{"compound": "Al4Sb3As", "space_group": "P-43m", "system": "interstitial H, an ordered alloy", "method": "DD-RSH-CAM", "minimum H–As interatomic distance in charge state +1 [Å]": 1.57, "minimum H–Al interatomic distance in charge state -1 [Å]": 1.83}